Computed values

compound, system, theory, remark, result
"β-Si3N4(0001) with 6.0 OH and 6.0 NH per nm², carrying the product of Mo(cht)(CO)3 → Mo(cht)(CO)2* + CO", "reaction Mo(cht)(CO)2* + H2 → Mo(cht)(CO)2(H2) (which leaves the surface), 1.50 nm² periodic slab model", r2SCAN+rVV10, not checked against measurements; the precursor's own reaction is doubtful; the slab has a lower form, "E_a from the adsorbed state 0.64 eV; transition-state energy relative to the separated reactants 0.57 eV; energy of the adsorbed products relative to the separated reactants 0.05 eV; reaction energy to the fully separated products, referenced to the separated reactants 0.78 eV; ΔE_des (gaseous product) 0.73 eV"
clean ruthenium (0001) surface, "reaction CH3S* + H2 → MeSH + H* at a full inhibitor layer of methanethiol (bound by MeSH → CH3S* + ½ H2; 6.3 per nm²), 1.57 nm² periodic slab model", r2SCAN+rVV10, this method missed its lab check on layers' densities and losses, "E_a from the adsorbed state 0.69 eV; transition-state energy relative to the separated reactants 0.59 eV; maximum barrier from a local minimum on the reaction path 1.00 eV; energy of the adsorbed products relative to the separated reactants 0.28 eV; reaction energy to the fully separated products, referenced to the separated reactants 1.38 eV; ΔE_des (gaseous product) 1.10 eV"